We ran HISS on interstitial H near the interface of HfO2/SiO2 on Si0.5Ge0.5(001) strained to Si (6.7 Å into the Si0.5Ge0.5 from interface 1, the upper (001) face of Si0.5Ge0.5 against SiO2, bonded to 1 Ge + 1 Si at charge +1, bonded to 1 Si at charge -1) (remark: one site in one model; shallow levels aren't counted; includes a wider rearrangement of the stack; its depth differs with its charge) and found that its stable charge with the Fermi level at the VBM of Si0.5Ge0.5 is 1 e and its stable charge with the Fermi level at the CBM of Si0.5Ge0.5 is -1 e. We ran HSE06 on a Si dangling bond (backed by two Si and one Ge, a model of the Pb1 centre) near the interface of SiO₂ on Si₀.₅Ge₀.₅(001) coherently strained to Si (located in Si₀.₅Ge₀.₅, interface 1 at a distance of 1.0 Å) (remark: one site in one model; shallow levels aren't counted) and found that its stable charge with the Fermi level at the VBM of Si0.5Ge0.5 is 0.00 e and its stable charge with the Fermi level at the CBM of Si0.5Ge0.5 is -1 e. When a Si vacancy near the interface of pseudomorphic Si0.5Ge0.5 on Si(001) (2.0 Å into the Si from interface 1, at a site bonded to 4 Si) is calculated with r²SCAN (remark: one site in one model; shallow levels aren't counted; a nearby site is lower; a lower state of another sort isn't counted), the stable charge with the Fermi level at the VBM of Si0.5Ge0.5 is 0.00 e and the stable charge with the Fermi level at the CBM of Si0.5Ge0.5 is -2 e.